First-principles data

## clean α-Al2O3(0001) surface, surface Al atom (bonded to 3 O; level with the surface's top heavy atom; one of 7 alike)
PBEsol ΔSCF on r2SCAN+rVV10 geometries results
remark: its calibration, in a metal, may not carry over
Al 2p3/2 ionization potential (IP, relative to vacuum, aligned to one experimental line): 78.91 eV